Computed values

| crystal | system | method | remark | result |
|---|---|---|---|---|
| non-crystalline SiO2 carrying 4.1 OH per nm² of surface | C atom (in C2H8NSi; bonded to 3 H and N; one of 2 alike) of the adsorbed product of the step O-SiH(NMe2)2* → O-SiH2(NMe2)* + MeN=CH2 (earlier: SiH(NMe2)3 binds at O-H and loses NMe2 as HNMe2), surface coverage 0.69 nm⁻² | r2SCAN ΔSCF on r2SCAN+rVV10 geometries | not checked against measurements; one small patch, and a learned potential made the glass; the surface is metastable, as it has a lower form; the product may have lower forms | EB(C 1s) − EB(C 1s, C bonded to 3 H and N in gas-phase SiH(NMe2)3) 0.27 eV |
| bare monoclinic HfO2(001) | C atom (bonded to 3 H and C; one of 2 alike) of intact adsorbed Ru(EtCp)2, coverage 0.95 per nm² | HSE06 ΔSCF on r2SCAN+rVV10 geometries | not checked against measurements; the surface is metastable, as it has a lower form; partly dissociated, with a bond stretched by over 18%; a bond of the surface opens | core-level C 1s binding-energy shift (relative to C bonded to 3 H and C in gaseous Ru(EtCp)2) -0.03 eV |